DFT results

Q: What does PBEsol+DMFT at 600 K with a fixed double counting, paramagnetic give for GaTi2V (P4/mmm)?
A: The paramagnet's gap by DMFT is 0.0 eV, the mass enhancement by DMFT is 1.67, the electronic heat capacity coefficient γ by DMFT, per formula unit is 38.4 mJ/(mol K²), the largest instantaneous local moment along one axis by DMFT is 2.09 μB and the paramagnet's largest lasting local moment along one axis by DMFT is 1.02 μB.

Task: estimate the r²SCAN+DMFT at 600 K with a fixed double counting, paramagnetic result for Al5Ni2 (C2/c).
Answer: paramagnet's gap by DMFT 0.0 eV, mass enhancement by DMFT 1.00, electronic heat capacity coefficient γ by DMFT, per formula unit 4.3 mJ/(mol K²), largest instantaneous local moment along one axis by DMFT 0.91 μB and paramagnet's largest lasting local moment along one axis by DMFT 0.00 μB

Q: What does r²SCAN+DMFT at 600 K with a fixed double counting, paramagnetic give for Ti2NiPd (Pmm2)?
A: The paramagnet's gap by DMFT is 0.0 eV, the mass enhancement by DMFT is 1.24, the electronic heat capacity coefficient γ by DMFT, per formula unit is 12.0 mJ/(mol K²), the largest instantaneous local moment along one axis by DMFT is 1.63 μB and the paramagnet's largest lasting local moment along one axis by DMFT is 0.21 μB.

Q: What does r²SCAN+DMFT at 600 K with a fixed double counting, paramagnetic give for 1T-MoS2?
A: The paramagnet's gap by DMFT is 0.0 eV, the mass enhancement by DMFT is 1.09, the electronic heat capacity coefficient γ by DMFT, per formula unit is 2.6 mJ/(mol K²), the instantaneous local moment by DMFT is 1.76 μB and the lasting local moment by DMFT is 0.09 μB.

Task: estimate the r²SCAN+DMFT at 600 K, paramagnetic result for Ca3N8SrTi3V (P21/m) (double counting: following, bands: r2scan, kelvin: 600).
Answer: paramagnet's gap by DMFT 0.0 eV, paramagnet's largest lasting local moment along one axis by DMFT 0.63 μB and largest instantaneous local moment along one axis by DMFT 1.66 μB

Q: What does r²SCAN+DMFT at 600 K with a fixed double counting, paramagnetic give for AlC2Cr2Nb (P63/mmc) (double counting: fixed, bands: r2scan, kelvin: 600)?
A: The paramagnet's gap by DMFT is 0.0 eV, the paramagnet's largest lasting local moment along one axis by DMFT is 0.82 μB and the largest instantaneous local moment along one axis by DMFT is 2.10 μB.

Q: What does r²SCAN+DMFT at 600 K with a fixed double counting, paramagnetic give for A15 Nb3Te?
A: The paramagnet's gap by DMFT is 0.0 eV, the mass enhancement by DMFT is 1.08, the electronic heat capacity coefficient γ by DMFT, per formula unit is 5.5 mJ/(mol K²), the instantaneous local moment by DMFT is 1.72 μB and the lasting local moment by DMFT is 0.10 μB.
Experimentally, it has a band gap of 0 eV (A15, a metal, no gap).

Task: estimate the PBEsol+DMFT at 600 K with J = 0.2 eV, paramagnetic result for Ca5Cr3O13 (P63/m) (j: 0.2, double counting: following, bands: pbesol, kelvin: 600).
Answer: paramagnet's gap by DMFT 0.0 eV, paramagnet's largest lasting local moment along one axis by DMFT 0.56 μB and largest instantaneous local moment along one axis by DMFT 1.61 μB

Task: estimate the r²SCAN+DMFT at 600 K with a fixed double counting, paramagnetic result for C2Nb4Si (Cmcm).
Answer: paramagnet's gap by DMFT 0.0 eV, mass enhancement by DMFT 1.07, electronic heat capacity coefficient γ by DMFT, per formula unit 6.0 mJ/(mol K²), largest instantaneous local moment along one axis by DMFT 1.68 μB and paramagnet's largest lasting local moment along one axis by DMFT 0.08 μB

Task: estimate the PBEsol+DMFT at 600 K with a fixed double counting, paramagnetic result for Al2FeLu (Cmcm) (double counting: fixed, bands: pbesol, kelvin: 600).
Answer: paramagnet's gap by DMFT 0.0 eV, mass enhancement by DMFT 1.73, electronic heat capacity coefficient γ by DMFT, per formula unit 19.8 mJ/(mol K²), paramagnet's largest lasting local moment along one axis by DMFT 0.91 μB and largest instantaneous local moment along one axis by DMFT 1.92 μB

Q: What does PBEsol+DMFT at 600 K with a fixed double counting, paramagnetic give for CoTi3W6 (P4/mmm) (double counting: fixed, bands: pbesol, kelvin: 600)?
A: The paramagnet's gap by DMFT is 0.0 eV, the mass enhancement by DMFT is 1.14, the electronic heat capacity coefficient γ by DMFT, per formula unit is 16.0 mJ/(mol K²), the paramagnet's largest lasting local moment along one axis by DMFT is 0.26 μB and the largest instantaneous local moment along one axis by DMFT is 1.60 μB.

Task: estimate the r²SCAN+DMFT at 600 K with U = 4 eV and a fixed double counting, paramagnetic result for Co3Pt (Pm-3m) (u: 4.0, double counting: fixed, bands: r2scan, kelvin: 600).
Answer: paramagnet's gap by DMFT 0.0 eV, paramagnet's largest lasting local moment along one axis by DMFT 0.61 μB and largest instantaneous local moment along one axis by DMFT 1.57 μB